PtPdAuIn [Pmm2] was studied in vdW-DF2 (remark: doubtful: it relaxed to a cell whose proportions differ from the given one's by over 8%), where its mean atomic volume equals 19.5 Å³ per atom.